Simulation summary

When the gas-phase reaction MoCl4 → MoCl3 + Cl is calculated with PBE0-D3(BJ), the interatomic distance from molybdenum to the chlorine atom of the leaving ligand in the reactant is 2.228 Å, the total Mayer-Wiberg bond order to the leaving ligand is 1.01, the relaxed force constant of the breaking bond is 279 N/m, the Bader charge of the leaving ligand in the reactant is -0.47 e and the De (frozen fragment geometries) is 367 kJ mol⁻¹.